Crystal; Case; Theory; Remark; Result
α-cristobalite SiO2(101) with 4.9 single silanols per nm²; "reaction O-Co(C5H5)* + MeOH → O-Co(OMe)* + CpH (co-reactant's ligand exchange; following O-H* + CoCp2 → O-Co(C5H5)* + CpH; the grafted Co is bonded to one O and one OH of the surface), 1.63 nm² cell"; r²SCAN+rVV10; "this method missed its lab check on barriers; a spin crossing wasn't calculated; its electronic state is in doubt; the reference surface isn't in its lowest form; the reference surface relaxed to a lower form"; "activation energy with respect to the adsorbed reactant 1.00 eV; energetic span δE, max(Ej − Ei) with state j after state i, desorption included 1.49 eV"
fluorine-on-oxygen substitutional defect in InGaZnO4 (amorphous); O site originally coordinated by Ga (1.83 Å) and two Zn (1.93 and 1.96 Å); DD-PBE0; "a learned potential made the glass; not checked against measurements; one site in one model; includes a lasting rearrangement of the glass"; Fermi level, counted upwards from the conduction band minimum, at which the ion takes two electrons and parts into a neutral O vacancy and a distant ion (charge +1) 0.36 eV
hydroxylated α-Al2O3(1-102), with 4.1 terminal OH and 4.1 bridging OH per nm², after adsorbing 6.6 HCl per nm²; removal of one surface atom as H2O(g), in-plane supercell area: 1.22 nm2; RPBE//r²SCAN+rVV10; "not checked against measurements; a rebuilt layer, which a real surface needn't reach; an upper bound; the starting surface has a lower form"; ΔE_removal at the most favorable site found, with any ligands drawn from the surface 0.04 eV
hexagonal boron nitride; C–Mg complex (C(B)–Mg(B)), at the measured lattice, charge -1, spin 1/2, about C1 symmetry, nucleus: N with 1 C at 1.43 Å and 2 B at 1.44 to 1.51 Å, 1.43 Å from the atom with the most spin; r²SCAN on HSE06 geometries; "this charge is never the stable one; in a test radical the isotropic part was over 25% off the all-electron value"; "isotropic ¹⁴N hfcc -4.39 MHz; dipolar hyperfine coupling T of ¹⁴N (A∥ = A_iso + 2T) 0.41 MHz"